According to r2SCAN+rVV10, the BiCa2(101) surface (I4/mmm, #139) (Ca-terminated, with Bi beneath, from the bulk band edges) has an electron affinity χ of 2.44 eV. At the DFT (r2SCAN) level, the (100) surface of BaMgSi (Pnma) (ending in Ba over Mg, from the bulk band edges) (remark: The ionisation energy lies outside the usual range, so it may be wrong) shows an electron affinity χ of 1.42 eV. According to DFT (r2SCAN), the Al2AsP(100) surface (P-4m2, #115) (AlP-terminated, with AlAs beneath, from the bulk band edges) has an electron affinity χ of 4.09 eV. According to r2SCAN+rVV10, the F4ORe(100) surface (C2/c, #15) (terminated by 2 F, with OF beneath, from the bulk band edges) has an electron affinity χ of 5.57 eV. According to DFT (r2SCAN), the (001) surface of Ca2AlSbO6 (P21/c) (ending in Ca2O2 over 2 O, from the bulk band edges) has an electron affinity χ of 0.69 eV. According to r2SCAN+U, the beta-LiO5PV(001) surface (terminated by a half layer of O, with V, O, P, Li2O4, P, O, V and 4 O beneath, from the bulk band edges) has an electron affinity χ of 3.97 eV. According to r2SCAN+rVV10, the (041) surface of ZnInF3 (Cmcm) (ending in F over In, Zn, F and F, from the bulk band edges) has an electron affinity χ of 4.73 eV. According to hybrid DFT (HSE06), the (001) surface of Ba2Ag2NiO2Se2 (I4/mmm) (ending in half a plane of Se over 2 Ag, from the bulk band edges) has an electron affinity χ of 4.91 eV. At the DFT (r2SCAN) level, the fluorite CaF2(110) surface (terminated by a half layer of CaF2, with CaF2 beneath, from the bulk band edges) shows an electron affinity χ of -0.20 eV. According to r2SCAN+rVV10, the P2S7U(111) surface (Fddd, #70) (terminated by a half layer of S, with a half layer of S and S beneath, from the bulk band edges) has an electron affinity χ of 5.44 eV. At the hybrid DFT (HSE06) level, the Ge2SeTe(100) surface (Pmc21, #26) (GeTe-terminated, with GeSe beneath, from the bulk band edges) shows an electron affinity χ of 4.17 eV. At the r2SCAN+rVV10 level, the AgCdInS3(010) surface (Cm, #8) (AgCdInS3-terminated, with AgCdInS3 beneath, from the bulk band edges) shows an electron affinity χ of 5.08 eV. At the hybrid DFT (HSE06) level, the (110) surface of InGa7Sb8 (F-43m) (ending in Ga4Sb4 over InGa3Sb4, from the bulk band edges) shows an electron affinity χ of 4.18 eV. At the hybrid DFT (HSE06) level, the AgAs2CuSr2(10-12) surface (P-6m2, #187) (CuAs-terminated, with 2 Sr beneath, from the bulk band edges) shows an electron affinity χ of 2.57 eV. According to r2SCAN+rVV10, the CrH16C8O2Br2(001) surface (P-1, #2) (terminated by a half layer of H, with a half layer of H and C beneath, from the bulk band edges) has an electron affinity χ of 1.54 eV. At the hybrid DFT (HSE06) level, the O4WY(111) surface (Cmmm, #65) (O-terminated, with O and YW beneath, from the bulk band edges) shows an electron affinity χ of 3.20 eV.